DFT results

crystal, symmetry, system, functional, result
SrCaW2O8, I-4, -, PBEsol, E_f -2.70 eV per atom
Mn2CoGe, F-43m, +1.5% uniaxial deformation along [001], LDA, V/N 11.0 Å^3/atom